Simulation summary

Within r²SCAN+rVV10//rev-vdW-DF2, BH$_{2}$OH* → BHOH* + H* on Mo(111) (remark: the same calculation in rev-vdW-DF2 missed its lab check) is found to have an activation barrier from the adsorbed reactant of 0.16 eV and an energy of the transition state relative to the gas-phase reactant of -2.04 eV. the reaction H2* → 2 H* on Ru(0001) precovered with 1.3 PhEt per nm² (1.59 nm² cell, PhEt: ethylbenzene) was studied in r²SCAN+rVV10//rev-vdW-DF2 (remark: the same calculation in rev-vdW-DF2 missed its lab check on clean surfaces' barriers), where its activation barrier from the adsorbed reactant equals 0.05 eV, its reverse activation barrier from the separately adsorbed products equals 0.78 eV and its energy of the transition state relative to the gas-phase reactant equals -0.61 eV. the reaction Ti(N(CH3)2)(NH2)* → Ti(HN(CH3)2)(NH)* on N/Ti-terminated TiN(100) was studied in r²SCAN+rVV10//rev-vdW-DF2 (remark: the same calculation in rev-vdW-DF2 missed its lab check), where its activation barrier from the adsorbed reactant equals 2.36 eV. CH$_{3}$NHCH* → CH$_{3}$NHC* + H* on Ni(111) was studied in RPBE//rev-vdW-DF2, where its activation barrier from the adsorbed reactant equals 0.05 eV. the reaction CCH2OH* → CH2C* + OH* on Co(0001) was studied in r²SCAN+rVV10//rev-vdW-DF2 (remark: the same calculation in rev-vdW-DF2 missed its lab check), where its activation barrier from the adsorbed reactant equals 0.51 eV. Within RPBE//rev-vdW-DF2, RhF$_{5}$* → RhF$_{4}$* + F* on Rh(111) is found to have an activation barrier from the adsorbed reactant of 0.44 eV. the reaction Al(CH3CH(CH2)CH3)2(Cp)* → Al(CH3CH(CH2)CH3)2* + (Cp)* on Al-terminated Al3Ti(110) was studied in RPBE//rev-vdW-DF2 (remark: the reactant is unbound in this method, so this means little), where its activation barrier from the adsorbed reactant equals 0.67 eV. the reaction CHNH* → CNH* + H* on Ni/Si-terminated NiSi(010) (axes b < a < c) was studied in r²SCAN+rVV10//rev-vdW-DF2 (remark: the same calculation in rev-vdW-DF2 missed its lab check), where its activation barrier from the adsorbed reactant equals 1.32 eV.